Calculated properties

| Compound | Space group | Case | Method | Remark | γ_surf [J/m2] |
|---|---|---|---|---|---|
| BOSc2 | No. 63 | (150) face | r²SCAN | - | 1.63 |
| YNi2Zn3 | P6/mmm | (21-30) surface, no spin | r²SCAN | - | 1.57 |
| KLaTe2 | R-3m | (10-11) surface | r2SCAN+rVV10 | - | 0.56 |
| SmFe2Si2 | I4/mmm | (105) surface, no spin | r²SCAN | - | 1.91 |
| O3RaTa | No. 221 | (310) face | r2SCAN+rVV10 | - | 1.42 |
| lithium nitride | No. 176 | (10-10) face | r²SCAN | - | 0.57 |
| Ga14InO24Sn | No. 1 | (110) face | r²SCAN | - | 0.55 |
| chalcopyrite zinc tin nitride | No. 122 | (112) face | r²SCAN | may be polar | 1.99 |
| GeHfPt | No. 186 | (10-10) face | r²SCAN | - | 1.99 |
| Cs11TlBi4O12 | R3 | (10-11) surface | r²SCAN | - | 0.28 |
| CuGa3Nd2 | No. 44 | (110) face | r²SCAN | - | 1.15 |
| Cd4Nb2O9 | No. 165 | (0001) face | r²SCAN | - | 0.74 |
| Sc2CoRu | Fm-3m | (111) surface | r²SCAN | - | 1.93 |
| AlRh2S4 | C2/m | (100) surface | r2SCAN+rVV10 | - | 0.80 |
| Zr3O3N2 | P-1 | (010) surface | r²SCAN | - | 1.30 |
| dysprosium oxide | No. 60 | (001) face | r²SCAN | - | 1.37 |
| S2ScTl | No. 194 | (0001) face | r²SCAN | may be polar | 0.80 |
| B2GeOs5Ta2 | No. 127 | (110) face | r²SCAN | - | 2.69 |
| LuScO3 | P63cm | (10-10) surface | r²SCAN | - | 1.37 |
| AgAl4O7 | No. 12 | (100) face | r²SCAN | - | 0.37 |
| CsHf3ScSe8 | No. 164 | (0001) face | r2SCAN+rVV10 | may be polar | 0.31 |
| LaNiZn | No. 189 | (21-31) face, spin polarization neglected | r²SCAN | - | 1.07 |
| PtSSi | No. 61 | (001) face | r2SCAN+rVV10 | - | 0.84 |
| C3In2N6 | No. 12 | (110) face | r2SCAN+rVV10 | - | 0.53 |
| AcWO4Cl | P21/c | (20-1) surface | r²SCAN | - | 0.56 |
| RuSTe | No. 61 | (101) face | r2SCAN+rVV10 | - | 1.28 |
| N2RuZn | No. 122 | (102) face | r²SCAN | - | 1.21 |
| pyrochlore samarium zirconate | - | (211) face | r²SCAN | - | 1.78 |
| perovskite CaMoO3 | - | (210) face | r²SCAN | perhaps lowered by a distortion | 1.44 |
| NaNiO4V | No. 148 | (0001) face | r2SCAN+U | - | 0.34 |
| Ag31S16Tl | No. 44 | (001) face | r²SCAN | - | 0.25 |
| AlCa2NbO6 | No. 148 | (01-15) face | r²SCAN | - | 1.41 |